Simulation summary

Calculations on cubic C(100) with a tetragonal ZnGa2Se4(001) overlayer, lattice match 2 with r2SCAN+rVV10 yield a shortest nearest-neighbour distance across the interface of 1.95 Å.

With r2SCAN+rVV10, we obtain for trigonal BaZnO2(0001) with an orthorhombic PtSi(011) overlayer, lattice match 2 (remark: this method failed a lab check: work of separation) an interfacial work of separation of 2.14 J/m^2.

With r2SCAN+rVV10 with HSE06 band edges, we obtain for the cubic Rb2O(111)/trigonal SiO2(01-11) heterojunction, lattice match 2 a valence band offset (Rb2O relative to SiO2) of 6.29 eV and a conduction band offset (Rb2O relative to SiO2) of 1.17 eV.

With HSE06 with spin–orbit coupling, we obtain for a ZnO/Zn0.9375Cd0.0625O heterostructure on a (0001) ZnO substrate (remark: this method failed a lab check: barrier for holes) a valence band offset (ZnO relative to Zn0.9375Cd0.0625O) of -0.0395 eV.

Calculations on Fm-3m CaS(100) on I4/mcm SrS2(001), fit 2 with r2SCAN+rVV10 yield an interfacial work of separation of 0.432 J/m^2, a shortest nearest-neighbour distance across the interface of 2.99 Å and an interface dipole potential step ΔV of -0.0208 eV.

Calculations on GaSe(0001) (P63/mmc) with a hexagonal LaGa2(0001) overlayer, lattice match 2 with r2SCAN+rVV10 yield a shortest nearest-neighbour distance across the interface of 2.79 Å and an interface dipole potential step ΔV of -1.01 eV.

Calculations on tetragonal Zr3GeO8(101) with a SnSe(100) (Pnma) overlayer with r2SCAN+rVV10 yield an interfacial work of separation of 0.872 J/m^2, a shortest nearest-neighbour distance across the interface of 2.22 Å and an interface dipole potential step ΔV of 0.582 eV.

Calculations on R-3m NaLuS2(0001) on F-43m GaP(111)B with r2SCAN+rVV10 with HSE06 band edges yield a valence band offset (NaLuS2 relative to GaP) of -0.991 eV and a conduction band offset (NaLuS2 relative to GaP) of 0.0443 eV.

Calculations on a Sc(0001) coating on Sc2O3(110) with r2SCAN+rVV10 with HSE06 band edges yield a ΦBn of 1.01 eV.

Calculations on sulvanite-type Cu3VSe4(110) with a B2 TiRe(110) overlayer with r2SCAN+rVV10 yield a shortest nearest-neighbour distance across the interface of 2.45 Å and an interface dipole potential step ΔV of -0.960 eV.

With r2SCAN+rVV10, we obtain for cubic GaAs(110) with a rhombohedral KLaS2(10-14) overlayer an interfacial work of separation of 0.465 J/m^2, a shortest nearest-neighbour distance across the interface of 2.37 Å and an interface dipole potential step ΔV of -1.37 eV.

With HSE06 with spin–orbit coupling, we obtain for a Ga0.8125In0.1875Sb/Ga0.8125Al0.1875Sb heterostructure on a (001) InAs substrate a conduction band offset (Ga0.8125Al0.1875Sb relative to Ga0.8125In0.1875Sb) of 0.222 eV, a valence band offset (Ga0.8125In0.1875Sb relative to Ga0.8125Al0.1875Sb) of 0.150 eV, a computed Eg(In0.1875Ga0.8125Sb) of 0.439 eV and a computed Eg(Al0.1875Ga0.8125Sb) of 0.810 eV.